With GAM, we obtain for Al$_3$Cu$_2$NiIr$_2$ [No. 35] a N(E) within ~0.4 eV of E$_F$ of 0.547 states/eV per atom.
Calculations on the point defect Zr$_{\mathrm{Ti}}$ in antiperovskite InTi$_3$N (with 8.33% zirconium) with LDA yield a theoretical energy of the lowest unoccupied state relative to the highest occupied state of 0.000 eV.
Calculations on InAu$_2$Ca [No. 194] with HSE06 yield a theoretical band gap of 0.00 eV.
With HLE16, we obtain for the point defect Rb$_{\mathrm{Ba}}$ in BaLi$_2$CsBr$_5$ [No. 123] (1/4 substitution) a theoretical largest energy gap near the Fermi level of 5.982 eV and a theoretical energy of the lowest unoccupied state relative to the highest occupied state of 0.000 eV.
Calculations on a sheet of InSiTe3 with HSEsol yield a conduction-band effective mass of 0.33 m_0.
Calculations on the point defect V$_{\mathrm{Ag}}$[0] in Ga$_3$Ag$_3$Mg [No. 148] (28-atom supercell) with PBEsol yield a N(E) within ~0.4 eV of E$_F$ of 0.269 states/eV per atom.
With PET-OMAD-S (machine-learned potential), we obtain for the point defect Hf$_{\mathrm{Sc}}$ in Ga$_3$Ir$_2$Sc$_3$ [No. 157] (1/9 substitution) a ΔE$_{sub}$ of 0.09 eV.
Calculations on PdIrBaO$_6$ [No. 149] with r2SCAN yield a maximum site-projected spin moment of 1.214 μ_B.
Calculations on Ni substituting for Ru in Mg3Ru2Ga3 [P-62m] (1 in 6) with SevenNet-0 (machine-learned potential) yield a ΔE$_{sub}$ of 0.19 eV.
With PET-OMat-S (machine-learned potential), we obtain for a neutral Se-on-Bi antisite in NiBiSe [P213] (24-atom cell, from the pure elements) an E$_{form}$ of 0.15 eV.
With r2SCAN, we obtain for Cu substituting for Cr in C11b Cr2Al [I4/mmm] (1 in 18) a ΔE$_{sub}$ of 0.21 eV.
Calculations on the point defect V$_{\mathrm{Hf}}$[0] (site 1 of 3) in ordered Hf$_{0.6}$Ti$_{0.4}$Se$_{1.8}$Te$_{0.2}$ [No. 156] (vs. pure elements, 45 atoms/cell) with r2SCAN+SOC (remark: doubtful: it includes the strain energy of another functional's geometry) yield an E$_{form}$ of 7.71 eV.
With mBEEF, we obtain for Sn$_4$Ni$_2$Co(001) surface [No. 12] (film thickness 15.0 Å) (remark: doubtful: it includes the strain energy of another functional's geometry) a surface energy σ of 0.87 J m⁻².
Calculations on ordered CdS$_{0.2}$Te$_{0.8}$ [No. 8] with HISS yield a theoretical largest energy gap near the Fermi level of 1.776 eV and a theoretical energy of the lowest unoccupied state relative to the highest occupied state of 1.776 eV.
Calculations on nickel tungstate(001) surface [No. 14] (film thickness 5.0 Å) with HSEsol yield an EA of 4.34 eV.
With HSE06, we obtain for PdLaGe$_2$(001) surface [No. 63] (film thickness 8.8 Å) (remark: doubtful: it includes the strain energy of another functional's geometry) a surface energy σ of 0.97 J m⁻².
With TM, we obtain for Cu substituting for Ga (6-fold site) in Ca2Ga2O5 [Ima2] (1 in 8) (remark: doubtful: it includes the strain energy of another functional's geometry) a ΔE$_{sub}$ of 3.85 eV.
With PBEsol, we obtain for CuYSi [No. 194] a N(E) within ~0.4 eV of E$_F$ of 0.451 states/eV per atom.
Calculations on NiPt$_6$Co$_2$(010) surface [No. 69] (film thickness 5.6 Å) with PBEsol yield a work function Φ of 5.53 eV.
Calculations on the point defect Au$_{\mathrm{Cu}}$ (next to 3 In and 6 Y) in InCuY [No. 157] (1/9 substitution) with r2SCAN (remark: doubtful: the k-mesh, or the interpolation on it, may be too coarse) yield an a-axis length of 7.542 angstrom and a unit-cell parameter c of 3.859 angstrom.
With HSE06, we obtain for the point defect In$_{\mathrm{Ga}}$[0] (site 5 of 5) in ordered In$_{0.375}$Ga$_{0.625}$P [No. 8] (vs. pure elements, 48 atoms/cell) (remark: doubtful: it includes the strain energy of another functional's geometry) an E$_{form}$ of 0.32 eV.
With MACE-MPA-0 (machine-learned potential), we obtain for the point defect I$_{\mathrm{Te}}$ (site 1 of 3) in AlBa$_2$Te$_4$ [No. 11] (1/16 substitution) a ΔE$_{sub}$ of -0.84 eV.
With MS1, we obtain for the point defect V$_{\mathrm{In}}$[0] in In$_2$Cu$_3$ [No. 164] (45-atom supercell) (remark: doubtful) a N(E) within ~0.4 eV of E$_F$ of 0.251 states/eV per atom.
Calculations on ordered Mg$_{0.25}$Cd$_{0.75}$S$_{0.5}$Se$_{0.5}$ [No. 160] with HSE06 yield a theoretical largest energy gap near the Fermi level of 1.830 eV and a theoretical energy of the lowest unoccupied state relative to the highest occupied state of 1.830 eV.
With MACE-MPA-0 (machine-learned potential), we obtain for the point defect V$_{\mathrm{As}}$[0] (site 5 of 5) in Al$_3$Ga$_4$P$_2$As$_5$ [No. 8] (vs. pure elements, 42 atoms/cell) an E$_{form}$ of 3.21 eV.
With PET-OMat-S (machine-learned potential), we obtain for ordered Al$_{0.5}$In$_{0.5}$P$_{0.25}$As$_{0.25}$Sb$_{0.5}$ [No. 38] a Voigt–Reuss–Hill shear modulus of 27.13 GPa, a Young's modulus E in the Hill approximation of 69.13 GPa, a maximum zone-centre phonon frequency ω$_{max}$ of the modelled cell of 343.9 1/cm, an enthalpy of mixing ΔH$_{mix}$ from the Amm2 end members Al$_4$PAsSb$_2$ and In$_4$PAsSb$_2$ of 12.07 meV atom⁻¹, a Poisson's ratio (Voigt–Reuss–Hill average) of 0.274 and a Vickers hardness (empirical model) of 4.096 GPa.
Calculations on Br2ICl [C2/m] with rev-vdW-DF2 yield a conduction-band effective mass of 1.53 m_0.
With r2SCAN, we obtain for BiYO$_4$(001) surface [No. 13] (film thickness 8.2 Å) a theoretical direct band gap of 1.684 eV.
With PBEsol, we obtain for CsIF(110) surface [No. 139] (film thickness 12.3 Å) a surface energy σ of 0.07 J m⁻².
With PBEsol, we obtain for Fe$_8$Si(100) surface [No. 139] (film thickness 10.9 Å) (remark: doubtful) a magnetic moment per atom of 1.02 μB/atom.
Calculations on the point defect Na$_{\mathrm{Ca}}$ in ordered Ba$_{0.5}$Ca$_{0.5}$IrN [No. 115] (1/4 substitution) with r2SCAN+D3(BJ)-ATM+SOC (remark: doubtful) yield a N(E) within ~0.4 eV of E$_F$ of 0.339 states/eV per atom.
With PBEsol+DMFT, we obtain for the (100) surface of Ti4CO5 [C2/m] (12.2 Å film) a largest long-lived d-shell local moment in the paramagnetic state of 0.131 μ_B, a largest instantaneous d-electron local moment of 1.388 μ_B and a ratio of the quasiparticle effective mass to the band mass of 1.179.